r²SCAN run on Mo3Al (Pm-3n), Cl trapped at a vacancy of Al, Cl next to 11 Mo finished: minimum Cl-Mo distance = 2.43 Å, d(Cl–V_Al) with the vacancy at the nearest ideal Al site = 0.45 Å
r²SCAN run on Cl at the (114)[1-10] Σ9 STGB of bcc Mo, solute in interstitial positions, 4.75 per nm² of boundary area (remark: the solute changed the boundary's structure) finished: shortest Cl–Mo interatomic distance = 2.32 Å, net Bader charge of the Cl solute atom = -0.90 e, normal expansion relative to the clean grain boundary = 0.63 Å